Calculated properties

## Hf$_{3}$Co$_{2}$Cu$_{3}$ [#157], Ir replacing Co, 1 in 6
hybrid DFT (HSE06) results
substitution energy: -1.53 eV

## K2Pb2Ge2O7 [P-3]
hybrid DFT (HSE06) results
formation enthalpy: -1.67 eV atom⁻¹